Q: What does DFT (r2SCAN) give for Hf substituting for Ti (site 2 of 4) in Ti4CrCN4 (R3m) (1 in 16)?
A: The density of states within about 0.4 eV of the Fermi level is 0.319 states/eV per atom, the spin polarisation near the Fermi level is -2.39 %, the net spin moment of the cell is 10.39 μB and the largest spin moment on one atom is 2.458 μB.

Task: estimate the DFT (PBEsol) result for LuCo3 (C2/m).
Answer: density of states within about 0.4 eV of the Fermi level 1.295 states/eV per atom, spin polarisation near the Fermi level -55.89 % and largest spin moment on one atom 1.463 μB

Task: estimate the SG4 result for Ca2Ag4Al5 (Fmmm).
Answer: density of states within about 0.4 eV of the Fermi level 0.322 states/eV per atom

Task: estimate the hybrid DFT (HSE06) result for the Cu-Al compound Cu₂Al (I4₁/amd).
Answer: density of states within about 0.4 eV of the Fermi level 0.194 states/eV per atom

Task: estimate the vdW-DF3-opt2 result for the Ni(Au) defect (next to 6 Sb) in Au₄GeSb₃ (Pm3̄m) (site fraction 1/16).
Answer: density of states within about 0.4 eV of the Fermi level 0.429 states/eV per atom

Task: estimate the DFT-LDA result for the Au(Pd) defect in Sr-Pd-In compound SrPd₄In (F4̄3m) (site fraction 1/16).
Answer: density of states within about 0.4 eV of the Fermi level 0.454 states/eV per atom

Q: What does DFT (PBEsol) give for the Mg-La-Ag compound MgLaAg (P6̄2m)?
A: The density of states within about 0.4 eV of the Fermi level is 0.963 states/eV per atom.

Q: What does DFT (r2SCAN) give for the Ti-V-Mn compound Ti₃VMn₄ (P4/mmm) (remark: doubtful: the average over energy may be far from the value at the Fermi level itself, and can even change the other way)?
A: The density of states within about 0.4 eV of the Fermi level is 1.020 states/eV per atom.

Q: What does DFT (PBEsol) give for the Al(Co) defect (next to 6 Co, 1 Ga and 6 Ge) in cobalt gallium germanide Co₄GaGe₃ (R3) (site fraction 1/16)?
A: The density of states within about 0.4 eV of the Fermi level is 0.581 states/eV per atom, the net spin moment of the cell is 0.000 μB and the largest spin moment on one atom is 0.000 μB.

Q: What does r2SCAN+D3(BJ) give for Ni₅SiSe₂ (I4/mmm)?
A: The density of states within about 0.4 eV of the Fermi level is 0.541 states/eV per atom.

Q: What does DFT-LDA give for the Mg-Hf-Bi compound MgHfBi (I4/mmm)?
A: The density of states within about 0.4 eV of the Fermi level is 0.448 states/eV per atom.

Q: What does hybrid DFT (HSE06) give for the Ga(B) defect in platinum boride Pt₃B (P222₁) (site fraction 1/8)?
A: The density of states within about 0.4 eV of the Fermi level is 0.363 states/eV per atom.

Task: estimate the DFT (PBEsol) result for the V(Y)⁰ defect in yttrium manganese germanide YMnGe (Pnma) (24-atom supercell).
Answer: density of states within about 0.4 eV of the Fermi level 0.773 states/eV per atom, spin polarisation near the Fermi level 1.39 %, net spin moment of the cell 0.704 μB and largest spin moment on one atom 3.279 μB

Task: estimate the HSE12s result for the Hᵢ⁰ defect in Gd-Ag-Cu compound GdAgCu₄ (F4̄3m) (24-atom supercell).
Answer: density of states within about 0.4 eV of the Fermi level 0.335 states/eV per atom, spin polarisation near the Fermi level -11.24 % and net spin moment of the cell 29.19 μB

Q: What does DFT (PBEsol) give for Hf5TiSn2Ge (Amm2)?
A: The density of states within about 0.4 eV of the Fermi level is 0.521 states/eV per atom.

Task: estimate the r2SCAN+SOC result for the Pt(Ir) defect (site 2 of 2) in Mo-Ir compound MoIr₂ (Pnma) (site fraction 1/16).
Answer: density of states within about 0.4 eV of the Fermi level 0.551 states/eV per atom